DFT results

AgZn₇Ta₁₆O₄₈ (space group C2/m) was studied in r²SCAN, from the elastic constants, where its polycrystalline longitudinal sound velocity equals 6.10 km s⁻¹, its polycrystalline shear wave velocity vs equals 3.17 km s⁻¹ and its Debye characteristic temperature from elastic data equals 459 K.
Within r²SCAN+U, CaBi₂O₄ (space group C2/m) is found to have a ρ of 7.06 g cm⁻³ and an energy relative to competing phases of 29 meV atom⁻¹.
A (112̄0) slab of 3R-TaSe₂ was studied in r²SCAN+D4, where its surface energy γ equals 1.07 J m⁻².
Within r²SCAN+rVV10, Ca2C3 (space group Pa-3) is found to have a weighted surface energy γ̄ (Wulff shape) of 0.93 J m⁻², a fractional area of the dominant set of symmetry-equivalent faces on the Wulff polyhedron of 93 %, a flatness of the equilibrium crystal shape of 1, an equilibrium crystal shape (ECS) elongation of 1, a sphericity Ψ of the equilibrium particle shape of 0.88 and a nanoparticle formation energy (size 5 nm) of -0.130 eV atom⁻¹.
Within r2SCAN, a (331) slab of Ru₂AlGe (space group Fm3̄m) is found to have a work function φ of 4.58 eV.
V₅Ru (space group Cmmm) was studied in r2SCAN, where its ρ equals 7.48 g cm⁻³, its energy relative to competing phases equals 10 meV atom⁻¹, its cohesive energy equals 5.19 eV atom⁻¹ and its D(EF) equals 0.96 per eV per atom.
Within r²SCAN+U, ZnMo₂O₄ (space group Pbcm) is found to have a G-modulus of 53 GPa and a tensile modulus of 142 GPa.
LaZnAsO (space group Cmcm) was studied in r2SCAN, where its E_form equals -1.74 eV atom⁻¹.
Within r2SCAN, GeSiSe₄ (space group I4̄) is found to have a G-modulus of 3 GPa and a tensile modulus of 7 GPa.
Within r2SCAN, ScTa24As16S16 (space group Pm) is found to have an E_form of -0.94 eV atom⁻¹.
A (312̄) slab of BaCa₄Te₅ (space group C2/m) was studied in r²SCAN+rVV10, where its surface energy γ equals 0.42 J m⁻².
CaMgSe₂ (space group R3̄m) was studied in a fit to the RPA's screening (on r²SCAN's bands), where its inverse screening length μ equals 1.24 Å⁻¹.